First-principles data

According to DFT-r2SCAN, LiIn2SbTe2 (I-4m2) (+1.5% biaxial strain in the (110) plane, other dimensions held) has a lowest optical phonon at the zone centre (negative if imaginary) of 40.54 cm⁻¹. According to DFT-HSE06, AgPd2Sn (P4mm) has a lowest optical phonon at the zone centre (negative if imaginary) of 76.61 cm⁻¹. At the DFT-PBEsol level, L12 Pt₃In (Pm3̄m) (uniaxial ε_[001] = +3.6%, ε⊥ = 0) shows a lowest optical phonon at the zone centre (negative if imaginary) of 87.75 cm⁻¹. At the PET-OMat-S (machine-learned potential) level, Ba2Ga3Si (P6/mmm) shows a lowest optical phonon at the zone centre (negative if imaginary) of 62.11 cm⁻¹. At the rVV10 level, Hf2PtS6 (P-3m1) (+1% uniaxial strain along [11-20]) shows a lowest optical phonon at the zone centre (negative if imaginary) of 21.72 cm⁻¹. At the DFT-HSE06 level, PtIr2Cu3 (P-6m2) shows a lowest optical phonon at the zone centre (negative if imaginary) of 38.98 cm⁻¹. According to PBEsol+D3(BJ), BSe (Fmm2) has a lowest optical phonon at the zone centre (negative if imaginary) of 115.5 cm⁻¹. At the vdW-DF level, Tl₃H₂F (I4/mmm) shows a lowest optical phonon at the zone centre (negative if imaginary) of -307.5 cm⁻¹. At the rVV10 level, Ti₃Se₅Te (P3m1) shows a lowest optical phonon at the zone centre (negative if imaginary) of 22.33 cm⁻¹. At the SOGGA11 level, Na₂YBiSe₄ (P2/m) shows a lowest optical phonon at the zone centre (negative if imaginary) of -90.36 cm⁻¹. According to PET-OMat-S (machine-learned potential), LiScSn₂O₆ (R3) (uniaxial ε_[0001] = +2.4%, ε⊥ = 0) has a lowest optical phonon at the zone centre (negative if imaginary) of 126.8 cm⁻¹. According to PET-OMat-S (machine-learned potential), InAl3B2P6 (P3m1) has a lowest optical phonon at the zone centre (negative if imaginary) of 50.30 cm⁻¹. According to PET-MAD-S 1.6+D3(BJ) (machine-learned potential), NaLi₂Zr₃Rh₃Sn₃ (Imm2) (at 12 gigapascals) has a lowest optical phonon at the zone centre (negative if imaginary) of 90.06 cm⁻¹. According to DFT-r2SCAN, TiNiRu5 (P4/mmm) has a lowest optical phonon at the zone centre (negative if imaginary) of 100.6 cm⁻¹. At the vdW-DF2 level, Cs₂RbInF₄ (P2/m) shows a lowest optical phonon at the zone centre (negative if imaginary) of -55.80 cm⁻¹. At the DFT-r2SCAN level, In4GaP2Sb3 (R3m) shows a lowest optical phonon at the zone centre (negative if imaginary) of 28.41 cm⁻¹. At the DFT-PBEsol level, TiPtCu (P4/nmm) shows a lowest optical phonon at the zone centre (negative if imaginary) of 95.02 cm⁻¹. At the AM05 level, tin nitride (R3̄m) shows a lowest optical phonon at the zone centre (negative if imaginary) of -72.28 cm⁻¹. According to DFT-HSE06, Zr2V3Ir (R-3m) has a lowest optical phonon at the zone centre (negative if imaginary) of 155.1 cm⁻¹. At the DFT-PBEsol level, MgZnS2 (I-42d) shows a lowest optical phonon at the zone centre (negative if imaginary) of 94.52 cm⁻¹, a mean lattice thermal conductivity at 300 K of 12.97 W/(m K), a lattice thermal conductivity across the c axis at 300 K of 12.89 W/(m K), a lattice thermal conductivity along the c axis at 300 K of 13.11 W/(m K) and a mean lattice thermal conductivity at 300 K with a single isotope of each element of 13.35 W/(m K). At the DFT-HSE06 level, BaZn₂AlSn (I4mm) shows a lowest optical phonon at the zone centre (negative if imaginary) of 56.08 cm⁻¹. According to DFT (LDA), ZnHg₂SeTe₂ (P3m1) has a lowest optical phonon at the zone centre (negative if imaginary) of 21.82 cm⁻¹. According to DFT-PBEsol, PbCdSn₂Se₄ (P2/m) ((001) plane strained biaxially by -0.8%) has a lowest optical phonon at the zone centre (negative if imaginary) of 33.72 cm⁻¹. According to DFT-r2SCAN, delta′-Ti2N (I41/amd) has a lowest optical phonon at the zone centre (negative if imaginary) of 217.1 cm⁻¹. At the DFT-r2SCAN level, ordered GaSb₀.₇₅P₀.₂₅ (P4̄3m) (uniaxial ε_[111] = -4.5%, ε⊥ = 0) shows a lowest optical phonon at the zone centre (negative if imaginary) of 58.97 cm⁻¹. According to DFT-r2SCAN, ScNiAs (F-43m) (-0.5% biaxial strain in the (001) plane) has a lowest optical phonon at the zone centre (negative if imaginary) of 209.3 cm⁻¹, a mean lattice thermal conductivity at 300 K of 15.64 W/(m K), a lattice thermal conductivity across the c axis at 300 K of 15.79 W/(m K), a lattice thermal conductivity along the c axis at 300 K of 15.33 W/(m K) and a mean lattice thermal conductivity at 300 K with a single isotope of each element of 16.14 W/(m K). At the PBEsol+D4 level, BrCl (Cmcm) (+1% biaxial strain in the (100) plane) (remark: doubtful: it relaxed to a cell whose proportions differ from the given one's by over 8%) shows a lowest optical phonon at the zone centre (negative if imaginary) of 44.61 cm⁻¹. According to DFT-PBEsol, Ca3Al2Te6 (R3) has a lowest optical phonon at the zone centre (negative if imaginary) of 37.90 cm⁻¹. According to DFT (LDA), CuGaSeTe (I2₁2₁2₁) ((100) plane strained biaxially by +2.4%) has a lowest optical phonon at the zone centre (negative if imaginary) of 61.64 cm⁻¹. At the Stillinger-Weber (force field) level, ordered Zn₀.₅Cd₀.₅S₀.₂₅Te₀.₇₅ (C2) shows a lowest optical phonon at the zone centre (negative if imaginary) of 81.93 cm⁻¹. At the DFT-PBEsol level, Mg6IrRh2Cu3 (C2/m) (at 12 GPa) shows a lowest optical phonon at the zone centre (negative if imaginary) of 66.25 cm⁻¹. According to DFT-r2SCAN, CsYBiH (P3m1) (on the lattice of CsInBiH) has a lowest optical phonon at the zone centre (negative if imaginary) of 54.43 cm⁻¹, a mean electronic relative permittivity of 5.785, a long-wavelength refractive index (mean over directions) of 2.405 and a birefringence (extraordinary less ordinary index) of -0.341.